With GAM, we obtain for In$_{5}$AsSb$_{4}$(1 0 0) surface in I-4, #82 (thickness t = 5.1 Å) (remark: doubtful: it includes the strain energy of another functional's geometry) a surface energy of 0.49 J/m2. With r²SCAN, we obtain for the (001) surface of In2HfCl2Br4 in C2/m (17.9 Å film) a surface energy of 0.05 J/m2. Calculations on TaFeB(10-10) surface in P-62m, #189 (thickness t = 10.2 Å) with HSE (remark: doubtful: it includes the strain energy of another functional's geometry) yield a surface energy of 2.26 J/m2. With PET-OMat-S (machine-learned potential), we obtain for the (110) surface of HfZr2NbN4 in P4/mmm (4.5 Å film) a surface energy of 1.10 J/m2. Calculations on FrCdI$_{3}$(0 0 1) surface in C2/m, #12 (thickness t = 12.2 Å) with HISS+SOC (remark: doubtful: it includes the strain energy of another functional's geometry) yield a surface energy of 0.04 J/m2. Calculations on RbCrCl$_{3}$(1 1 0) surface in C2/c, #15 (thickness t = 12.0 Å) with vdW-DF2 (remark: not the ground state; doubtful: it includes the strain energy of another functional's geometry) yield a surface energy of 0.21 J/m2. With SG4, we obtain for the (100) surface of LaRuIrB2 in I-4m2 (5.9 Å film) a surface energy of 2.50 J/m2. With HSE, we obtain for Ba$_{3}$Cu$_{2}$O$_{5}$(0 1 0) surface in Immm, #71 (thickness t = 8.1 Å) (remark: doubtful: it includes the strain energy of another functional's geometry) a surface energy of 0.57 J/m2. Calculations on CsLaTe$_{2}$(11-20) surface in R-3m, #166 (thickness t = 11.7 Å) with r²SCAN+D3(BJ)-ATM yield a surface energy of 0.52 J/m2. With HSE12, we obtain for LiCrGe$_{2}$O$_{6}$(0 0 1) surface in C2/c, #15 (thickness t = 10.2 Å) (remark: doubtful: it includes the strain energy of another functional's geometry) a surface energy of 1.26 J/m2. With r²SCAN+SOC, we obtain for ScHf$_{2}$Zn$_{9}$(1 0 0) surface in C2/m, #12 (thickness t = 4.2 Å) (remark: doubtful: it includes the strain energy of another functional's geometry) a surface energy of 1.56 J/m2. Calculations on Ba$_{2}$CdTeO$_{6}$(1 1 0) surface in Fm-3m, #225 (thickness t = 8.8 Å) with GGA-PBEsol yield a surface energy of 0.99 J/m2. Calculations on the (110) surface of Sr5Au4Ge in P4/mmm (10.6 Å film) with GGA-PBEsol yield a surface energy of 0.58 J/m2. Calculations on Y$_{2}$RuFe$_{3}$(10-10) surface in P6$_{3}$/mmc, #194 (thickness t = 8.7 Å) with GGA-PBEsol yield a surface energy of 1.62 J/m2. Calculations on Ca$_{4}$ZrPd$_{5}$(1 0 1) surface in P4/mmm, #123 (thickness t = 10.1 Å) with rev-vdW-DF2 (remark: doubtful: it includes the strain energy of another functional's geometry) yield a surface energy of 1.45 J/m2. With GGA-PBEsol, we obtain for InGa$_{2}$Al$_{3}$P$_{6}$(1 0 0) surface in C2, #5 (thickness t = 11.7 Å) a surface energy of 0.92 J/m2. Calculations on Ti$_{2}$Pt$_{3}$Zn$_{2}$(10-11) surface in R-3m, #166 (thickness t = 11.2 Å) with OFR2 (remark: doubtful: it includes the strain energy of another functional's geometry) yield a surface energy of 1.90 J/m2. Calculations on BaSrGe$_{3}$(0 0 1) surface in Cmcm, #63 (thickness t = 8.4 Å) with SG4 (remark: doubtful: it includes the strain energy of another functional's geometry) yield a surface energy of 0.63 J/m2. Calculations on TaNb$_{2}$Mo$_{3}$(0 1 0) surface in Amm2, #38 (thickness t = 9.6 Å) with MS-B86bl (remark: doubtful: it includes the strain energy of another functional's geometry) yield a surface energy of 3.22 J/m2. Calculations on AuAg$_{2}$In(1 0 0) surface in I-4m2, #119 (thickness t = 6.3 Å) with WC (remark: doubtful: it includes the strain energy of another functional's geometry) yield a surface energy of 1.12 J/m2. With r²SCAN, we obtain for Pt$_{2}$Ni$_{3}$(1 1 0) surface in I4/mmm, #139 (thickness t = 3.8 Å) a surface energy of 2.23 J/m2. Calculations on Zr$_{4}$CuAs(1 0 1) surface in P4/mcc, #124 (thickness t = 8.3 Å) with GGA-PBEsol yield a surface energy of 1.82 J/m2. Calculations on the (100) surface of Sc2CuGa2 in P4/mbm (9.7 Å film) with r²SCAN yield a surface energy of 1.62 J/m2. With HSE, we obtain for Ti$_{4}$InGeN$_{2}$(11-20) surface in P-6m2, #187 (thickness t = 7.6 Å) (remark: doubtful: it includes the strain energy of another functional's geometry) a surface energy of 1.87 J/m2.